Computed values

F_O in amorphous In-Ga-Zn-O (In:Ga:Zn = 1:2:1), Fermi energy set to the CBM, with respect to ½F₂ and ½O₂ | r2SCAN meta-GGA (remark: a learned potential made the glass; not checked against measurements) | standard deviation over sites of the formation energy (charge +1): 0.26 eV
Cl_O in amorphous In-Ga-Zn-O (In:Ga:Zn = 4:2:3), Fermi energy set to the CBM, with respect to ½Cl₂ and ½O₂ | r2SCAN meta-GGA (remark: a learned potential made the glass; not checked against measurements; some of its traps are shallow in r2SCAN, and may ionise in a larger cell) | standard deviation over sites of the formation energy (charge -1): 0.70 eV
interstitial Cl in amorphous InGaZnO4 (cooled at 3 K/ps), Fermi level at the conduction band minimum, against ½Cl2 | r2SCAN meta-GGA (remark: a learned potential made the glass; not checked against measurements) | standard deviation over sites of the formation energy (charge -1): 0.31 eV
interstitial chlorine in amorphous indium gallium zinc oxide (In:Ga:Zn = 4:1:1), EF at the CBM, referenced to ½Cl₂ | HSE06 (relaxed in HSE06) (remark: a learned potential made the glass; not checked against measurements) | standard deviation over sites of the formation energy (charge -1): 0.40 eV
interstitial hydrogen in amorphous indium zinc oxide (In:Zn = 1:5), EF at the CBM, referenced to ½H₂ | HSE06 (relaxed in HSE06) (remark: a learned potential made the glass; not checked against measurements) | standard deviation over sites of the formation energy (charge +1): 0.20 eV | standard deviation over sites of the formation energy (charge -1, counting only the hydride at -1): 0.37 eV
N_O defect in a-In-Ga-O (In/Ga = 2/1), Fermi energy set to the CBM, with respect to ½N₂ and ½O₂ | HISS (remark: a learned potential made the glass; not checked against measurements, and a related check on crystals missed) | standard deviation over sites of the formation energy (charge +1): 0.58 eV | standard deviation over sites of the formation energy (charge -1): 0.28 eV
N_O defect in a-In-Zn-O (In/Zn = 1/1), Fermi energy set to the CBM, with respect to ½N₂ and ½O₂ | r2SCAN meta-GGA (remark: a learned potential made the glass; not checked against measurements, and a related check on crystals missed) | standard deviation over sites of the formation energy (charge +1): 0.36 eV | standard deviation over sites of the formation energy (charge -1): 0.17 eV
Cl_O in amorphous In-Ga-Zn-O (In:Ga:Zn = 2:1:1), Fermi energy set to the CBM, with respect to ½Cl₂ and ½O₂ | r2SCAN meta-GGA (remark: a learned potential made the glass; not checked against measurements) | standard deviation over sites of the formation energy (charge +1): 0.50 eV
interstitial fluorine in amorphous indium gallium zinc oxide (In:Ga:Zn = 1:1:4), EF at the CBM, referenced to ½F₂ | HSE06 hybrid DFT (remark: a learned potential made the glass; not checked against measurements) | standard deviation over sites of the formation energy (charge -1): 0.19 eV
F_O in amorphous In-Ga-Zn-O (In:Ga:Zn = 5:1:3), Fermi energy set to the CBM, with respect to ½F₂ and ½O₂ | HSE06 (relaxed in HSE06) (remark: a learned potential made the glass; not checked against measurements; some sites trap no further electrons; some of its traps are shallow in r2SCAN, and may ionise in a larger cell) | standard deviation over sites of the formation energy (charge -1): 0.70 eV
Cl_O defect in a-In-Zn-O (In/Zn = 5/1), Fermi energy set to the CBM, with respect to ½Cl₂ and ½O₂ | HISS (remark: a learned potential made the glass; not checked against measurements; some sites trap no further electrons) | standard deviation over sites of the formation energy (charge +1): 0.32 eV
one H trapped in an O vacancy in amorphous Ga₂O₃, Fermi energy set to the CBM, with respect to ½O₂ and ½H₂ | HSE06 hybrid DFT (remark: a learned potential made the glass; not checked against measurements) | standard deviation over sites of the formation energy (charge +1): 0.40 eV | standard deviation over sites of the formation energy (charge -1): 0.38 eV
substitutional hydrogen on an oxygen site, H_O, in amorphous indium gallium zinc oxide (In:Ga:Zn = 1:3:2), Fermi energy set to the CBM, with respect to ½O₂ and ½H₂ | HSE06 hybrid DFT (remark: a learned potential made the glass; not checked against measurements; some of its traps are shallow in r2SCAN, and may ionise in a larger cell) | standard deviation over sites of the formation energy (charge -1): 0.49 eV
N on O's site in amorphous In-Ga-Zn oxide (In:Ga:Zn = 2:2:1), Fermi level at the conduction band minimum, against ½N2 and ½O2 | DD-PBE0 (remark: a learned potential made the glass; not checked against measurements, and a related check on crystals missed; a single hole may be bound too weakly) | standard deviation over sites of the formation energy (charge 0): 0.19 eV
interstitial hydrogen in amorphous indium gallium oxide (In:Ga = 3:1), EF at the CBM, referenced to ½H₂ | r2SCAN meta-GGA (remark: a learned potential made the glass; not checked against measurements; some of its traps are shallow in r2SCAN, and may ionise in a larger cell) | standard deviation over sites of the formation energy (charge -1): 0.47 eV | standard deviation over sites of the formation energy (charge -1, counting only the hydride at -1): 0.32 eV
N_O in amorphous In-Ga-Zn-O (In:Ga:Zn = 3:1:2), Fermi energy set to the CBM, with respect to ½N₂ and ½O₂ | HSE06 hybrid DFT (remark: a learned potential made the glass; not checked against measurements, and a related check on crystals missed) | standard deviation over sites of the formation energy (charge +1): 0.48 eV | standard deviation over sites of the formation energy (charge -1): 0.47 eV
F_O defect in a-In-Zn-O (In/Zn = 2/1), Fermi energy set to the CBM, with respect to ½F₂ and ½O₂ | HISS (remark: a learned potential made the glass; not checked against measurements; some sites trap no further electrons) | standard deviation over sites of the formation energy (charge +1): 0.32 eV
F_O defect in a-In-Ga-O (In/Ga = 1/2), Fermi energy set to the CBM, with respect to ½F₂ and ½O₂ | r2SCAN meta-GGA (remark: a learned potential made the glass; not checked against measurements; some sites trap no further electrons; some of its traps are shallow in r2SCAN, and may ionise in a larger cell) | standard deviation over sites of the formation energy (charge -1): 0.62 eV
N_O defect in a-In-Ga-O (In/Ga = 1/1), Fermi energy set to the CBM, with respect to ½N₂ and ½O₂ | DD-PBE0 (remark: a learned potential made the glass; not checked against measurements, and a related check on crystals missed; a single hole may be bound too weakly) | standard deviation over sites of the formation energy (charge 0): 0.17 eV
Cl_O in amorphous In-Ga-Zn-O (In:Ga:Zn = 2:1:2), Fermi energy set to the CBM, with respect to ½Cl₂ and ½O₂ | HISS (remark: a learned potential made the glass; not checked against measurements; some of its traps are shallow in r2SCAN, and may ionise in a larger cell) | standard deviation over sites of the formation energy (charge -1): 1.5 eV
interstitial hydrogen in amorphous indium gallium zinc oxide (In:Ga:Zn = 2:3:1), EF at the CBM, referenced to ½H₂ | HSE06 hybrid DFT (remark: a learned potential made the glass; not checked against measurements) | standard deviation over sites of the formation energy (charge +1): 0.23 eV | standard deviation over sites of the formation energy (charge -1, counting only the hydride at -1): 0.34 eV
an O vacancy in amorphous In2O3, Fermi level at the conduction band minimum, against ½O2 | HSE06 (relaxed in HSE06) (remark: a learned potential made the glass; not checked against measurements) | standard deviation over sites of the formation energy (charge +2): 0.61 eV
O-site vacancy in 2:1 Ga:Zn amorphous oxide (cation atomic ratio), EF at the CBM, referenced to ½O₂ | r2SCAN meta-GGA (remark: a learned potential made the glass; not checked against measurements) | standard deviation over sites of the formation energy (charge +2): 0.68 eV | standard deviation over sites of the formation energy (charge 0): 0.32 eV
O-site vacancy in 1:2 In:Zn amorphous oxide (cation atomic ratio), EF at the CBM, referenced to ½O₂ | r2SCAN meta-GGA (remark: a learned potential made the glass; not checked against measurements; some of its traps are shallow in r2SCAN, and may ionise in a larger cell) | standard deviation over sites of the formation energy (charge 0): 0.33 eV